DFT results

Co<sub>6</sub>Fe<sub>3</sub>Al<sub>2</sub>In in Immm, orthorhombic
functional: r²SCAN
Poisson's ratio (Hill average): 0.266
longitudinal speed of sound in a polycrystal: 6.329 km/s
transverse speed of sound in a polycrystal: 3.572 km/s
elastic Debye temperature: 517.9 K

ScInSe2 in R-3m, (11-20) surface, 7.7 Å film
functional: r²SCAN
surface energy: 0.5 J/m²

Sc<sub>2</sub>Ni<sub>4</sub>GaGe<sub>3</sub> in P-4m2, tetragonal, zinc substituting for germanium (Zn<sub>Ge</sub>) (4-fold site), site fraction 1/12
functional: HSE06
density of states within about 0.4 eV of the Fermi level: 0.487 states/eV per atom

Rb<sub>2</sub>KAs in P6<sub>3</sub>/mmc, hexagonal
functional: HSE06
calculated smallest direct gap: 0.580 eV